crystal & space group & functional & single-crystal elastic constant C33 [GPa] & single-crystal elastic constant C44 [GPa] & polycrystalline Poisson's ratio ν (Hill average) & polycrystalline P-wave velocity [km/s] & aggregate shear-wave velocity VS [km/s] & Debye temperature from elastic wave velocities [K] \\
\hline
Rb3NbSe3Te & R3m & PBEsol & 27.70 & 12.05 & 0.313 & 2.367 & 1.235 & 124.5 \\